Lu2NpSc2Pt5 (Cmcm) by DFT-r2SCAN => largest atomic moment 3.48 μB, magnetisation 0.00 T, size of the spin polarisation at Fermi level 0.0 %, lead of parallel spins over the best other order -9 meV per magnetic atom
Li3CoFe5F18 (P321) by r2SCAN+U => largest atomic moment 4.07 μB, magnetisation 0.77 T, lead of parallel spins over the best other order -16.1 meV per magnetic atom
rhombohedral CuPd2Ni (R-3m) by DFT-r2SCAN => largest atomic moment 1.07 μB, magnetisation 0.29 T, size of the spin polarisation at Fermi level 61 %, lead of parallel spins over the best other order 18 meV per magnetic atom
monoclinic Ni8Co9Th2 (C2/m) by DFT-r2SCAN => largest atomic moment 1.91 μB, magnetisation 0.88 T, size of the spin polarisation at Fermi level 59 %, lead of parallel spins over the best other order 115 meV per magnetic atom